compound & case & method & remark & result \\
\hline
InGaZnO4 (amorphous) & O atom (bonded to 1 In, 1 Ga and 1 Zn; 2.58 Å from the defect) at an O vacancy holding one H (charge -1; as H on metal; the missing O was bonded to 3 In and 1 Zn; nearest metals In at 2.1 Å, In at 2.1 Å, In at 2.4 Å, Zn at 2.4 Å and Zn at 3.0 Å) & LAK on r2SCAN geometries & such values missed their lab check; a learned potential made the glass; it may ionize in a larger cell; metals trap two of the electrons, and in HSE06 such forms are almost never as stable as charge +1 & ¹⁷O quadrupolar coupling constant C_Q 4.26 MHz \\
amorphous Ga-Zn-O with Ga:Zn = 5:1 & O atom (neighbours Ga at 1.86 Å (which has 4 O), Ga at 1.86 Å (4 O), Ga at 1.97 Å (4 O); 2.4 Å from the defect) at an O vacancy (charge 0; the missing O was bonded to 3 Ga; nearest metals Ga at 1.4 Å, Ga at 1.6 Å, Ga at 2.0 Å, Ga at 2.8 Å and Zn at 3.1 Å) & LAK on r2SCAN geometries & such values missed their lab check; a learned potential made the glass & ¹⁷O quadrupolar coupling constant C_Q 5.44 MHz; quadrupole asymmetry parameter η 0.87 \\
amorphous In-Ga-O with In:Ga = 1:5 & O atom (bonded to 3 Ga; 3.16 Å from the defect) at an O vacancy (charge 0; the missing O was bonded to 1 In and 2 Ga; nearest metals Ga at 1.4 Å, In at 2.0 Å, Ga at 2.7 Å, Ga at 2.9 Å and Ga at 3.3 Å) & HSE06 on r2SCAN geometries & such values missed their lab check; a learned potential made the glass & ¹⁷O quadrupolar coupling constant C_Q 4.23 MHz \\
amorphous In-Zn-O with In:Zn = 2:1 & O atom (bonded to 2 In and 2 Zn at 1.95 to 2.51 Å), defect-free, quenched sample 7 & r2SCAN & such values missed their lab check; a learned potential made the glass & ¹⁷O quadrupolar coupling constant C_Q 2.41 MHz; quadrupole asymmetry parameter η 0.07 \\